Simulation summary

r²SCAN+U run on CsF6FePd (Pmmm, #47) finished: formation energy = -2.3 eV atom⁻¹
hybrid DFT (HSE06) run on CCuN (R3m, #160) finished: total magnetic moment per atom = 0.0 μB per atom